Simulation summary

According to r2SCAN, tungsten digermanide (WGe2) (space group I4/mmm) (+2.4% biaxial strain in (110), no Poisson relaxation) has a calculated bandgap of 0.00 eV. According to HSE06, Ag2HgSnS3Se (space group Pc) has a calculated bandgap of 0.00 eV. According to GW (G₀W₀@r2SCAN), C6H8N2 (space group P21/c) (at 6 GPa) has a calculated bandgap of 4.52 eV. According to HSE06+D3, CF5NS2 (space group P-1) (biaxially strained by -1% in the (100) plane) has a calculated bandgap of 4.76 eV. According to r2SCAN, Ga3In4As4Sb3 (space group R3m) (at 6 GPa) has a calculated bandgap of 0.57 eV. According to HSE06, Cs2CdSnTeSe3 (space group P21) has a calculated bandgap of 2.56 eV. At the HSE06 level, the Ru-Co compound Ru3Co (space group Imm2) shows a calculated bandgap of 0.00 eV. At the HSE06 level, K2In2S3Te (space group C2) (+2% biaxial strain in the (010) plane, other dimensions held) shows a calculated bandgap of 2.70 eV. According to DD-r2SCANH, Na2HgSnCl6 (space group R3) has a calculated bandgap of 3.18 eV. According to GLLB-SC, MgTl2CdF6 (space group P4/mmm) (at 3 GPa) has a calculated bandgap of 6.32 eV. According to LDA, lanthanum gallium oxide (LaGaO) (space group P4/nmm) has a calculated bandgap of 0.00 eV. According to PBEsol+DMFT, the Ti-Ru-Zn compound Ti3Ru4Zn (space group R-3m) has a calculated bandgap of 0.00 eV.